compound & space group & case & theory & remark & result & experiment \\
\hline
WMoS2Se2 & P-3m1 & Nb_W defect, 1 out of 6 & r²SCAN+D3(BJ) & - & a 3.251 Å; c-axis lattice parameter 25.19 Å; mean dopant–neighbour distance over the 6 closest atoms 2.503 Å; volumetric strain based on volume per atom 0.174 % & - \\
Mn4SbAs3 & P-6m2 & - & PW91 & - & net spin moment 1.45 μB/atom & - \\
Ni2Al5 & R-3m & - & DFT-PBE & - & a 2.835 Å; c-axis lattice parameter 43.08 Å; crystal density 4.192 g/cc; mean nearest-neighbour distance 2.522 Å; closest atom–atom distance 2.462 Å & - \\
HfVS4 & P2/m & sheet, 1 layer & SevenNet-l3i5 (machine-learned potential) & doubtful: it includes the strain energy of another functional's geometry & ΔEf -1.15 eV/atom & - \\
titanium orthosilicate (TiSiO4) & Cmmm & - & SevenNet-l3i5 (machine-learned potential) & - & average volume per atom 9.3 A^3/atom & - \\
InCr3O4Cl4 & Pmm2 & - & r²SCAN+rVV10 & doubtful: it includes the strain energy of another functional's geometry & ΔEf -1.94 eV/atom & - \\
(0001)-oriented hexagonal cerium sesquioxide surface & - & 5.9 Å thick film & DFT-PBEsol & - & work function Φ 2.63 eV & Ce2O3 (phase not stated): work function 3.21 eV (1700 K, effective work function, thermionic emission) \\
diruthenium phosphide (Ru2P) & Fm-3m & (111) slab, 15.8 Å thick film & DFT-r2SCAN & - & density of states within about 0.2 eV of the Fermi energy 1.167 states/eV per atom & - \\
Ga3As2Sb & Imm2 & (010) surface, 6.3 Å film & PBE+D3(BJ) & - & EA 4.54 eV & - \\
Hf3TiO8 & I-42m & - & DFT-PBEsol & - & ε∞ (isotropic average) 5.468; n∞ (orientational average) 2.338; birefringence n∥ − n⊥ relative to the optic axis -0.133 & - \\
(001)-oriented Ru2Al3 surface & I4/mmm & 7.2 Å thick film & PET-MAD-S 1.6 (machine-learned potential) & - & γ_surf 1.48 J m⁻² & - \\
(010)-oriented SnSiO4 surface & Cmmm & 12.9 Å thick film & DFT-PBE & - & ionization energy 7.13 eV & - \\